- Zr₂N₂Se in P-3m1, temperature: 300: Boltzmann equation in PET-MAD (on a structure that the potential relaxed and DFT didn't) free path beyond which half of the heat is carried at 300 K by the Boltzmann equation in a learned potential 34.5 nm
- BiAlTe in P-3m1, temperature: 300: Boltzmann equation in PET-MAD (on a structure that the potential relaxed and DFT didn't) free path beyond which half of the heat is carried at 300 K by the Boltzmann equation in a learned potential 44.8 nm
- rhombohedral Bi₂Te₃ in R-3m, temperature: 300: Boltzmann equation in PET-MAD (on a structure that the potential relaxed and DFT didn't) free path beyond which half of the heat is carried at 300 K by the Boltzmann equation in a learned potential 25.8 nm
- BaB₂O₃F₂ in P31m, temperature: 300: Boltzmann equation in PET-OMat (on a structure that the potential relaxed and DFT didn't) free path beyond which half of the heat is carried at 300 K by the Boltzmann equation in a learned potential 9.7 nm
- GaScO₃ in C2/m, temperature: 300: Boltzmann equation in PET-MAD (on a structure that the potential relaxed and DFT didn't) free path beyond which half of the heat is carried at 300 K by the Boltzmann equation in a learned potential 51.5 nm
- ZrNCl in Pmmn, temperature: 300: Boltzmann equation in PET-MAD, on a structure that the potential relaxed and DFT didn't free path beyond which half of the heat is carried at 300 K by the Boltzmann equation in a learned potential 13.9 nm
- ZrO₂ in Pbcn, temperature: 300: Boltzmann equation in PET-MAD (on a structure that the potential relaxed and DFT didn't) free path beyond which half of the heat is carried at 300 K by the Boltzmann equation in a learned potential 10.9 nm
- FeSbS in P21/c, temperature: 300, grain: 50: Boltzmann equation in PET-MAD (on a structure that the potential relaxed and DFT didn't) free path beyond which half of the heat is carried at 300 K by the Boltzmann equation in a learned potential 105.2 nm, mean lattice thermal conductivity in grains of 50 nm at 300 K by the Boltzmann equation in a learned potential 6.3 W/(m K)
- Ra2RhPaO6 in Fm-3m, temperature: 300: Boltzmann equation in PET-MAD (on a structure that the potential relaxed and DFT didn't) free path beyond which half of the heat is carried at 300 K by the Boltzmann equation in a learned potential 6.6 nm
- UO₃ in P-3m1, temperature: 300: Boltzmann equation in PET-OMat, on a structure that the potential relaxed and DFT didn't free path beyond which half of the heat is carried at 300 K by the Boltzmann equation in a learned potential 14.8 nm
- NaSr2AuO4 in P4/mmm, temperature: 300: Boltzmann equation in PET-MAD (on a structure that the potential relaxed and DFT didn't) free path beyond which half of the heat is carried at 300 K by the Boltzmann equation in a learned potential 10.9 nm
- CdI2-type HfS₂, temperature: 300: Boltzmann equation in PET-MAD (on a structure that the potential relaxed and DFT didn't) free path beyond which half of the heat is carried at 300 K by the Boltzmann equation in a learned potential 78.4 nm
- MgCa₃Si₂ in P2₁/m, temperature: 300: Boltzmann equation in PET-MAD (on a structure that the potential relaxed and DFT didn't) free path beyond which half of the heat is carried at 300 K by the Boltzmann equation in a learned potential 18.4 nm
- chalcopyrite MgGeP₂, temperature: 300: Boltzmann equation in PET-OMAD (on a structure that the potential relaxed and DFT didn't) free path beyond which half of the heat is carried at 300 K by the Boltzmann equation in a learned potential 118.0 nm
- chalcopyrite CuBTe₂, temperature: 300: Boltzmann equation in PET-OMAD (on a structure that the potential relaxed and DFT didn't) free path beyond which half of the heat is carried at 300 K by the Boltzmann equation in a learned potential 100.1 nm
- AuCo₂NaO₄ in P-6m2, temperature: 300: Boltzmann equation in PET-MAD (on a structure that the potential relaxed and DFT didn't) free path beyond which half of the heat is carried at 300 K by the Boltzmann equation in a learned potential 32.9 nm